Computed values

| formula | method | remark | result |
|---|---|---|---|
| Al(N(CH3)2)3Br/Al3Ti(110) (Al-terminated) | rev-vdW-DF2 | - | minimum Al-Al bond length between adsorbate and surface 3.11 Å; d_min(N–Al), adsorbate N to surface Al 2.06 Å; Al-Br bond length of the adsorbed species 2.37 Å; longest intra-adsorbate Al-N bond length 2.02 Å; longest intra-adsorbate C-N bond length 1.50 Å |
| AlH(CH3)Cl on Al/Sc-terminated Al3Sc(111) | rev-vdW-DF2 | some starts fell apart, so it may be short-lived | minimum Al-Al bond length between adsorbate and surface 2.64 Å; d_min(Al–Sc), adsorbate Al to surface Sc 3.10 Å; d_min(Cl–Sc), adsorbate Cl to surface Sc 2.61 Å; d_min(H–Al), adsorbate H to surface Al 1.79 Å; Al-C bond length of the adsorbed species 1.96 Å; C-H bond length of the adsorbed species 1.10 Å |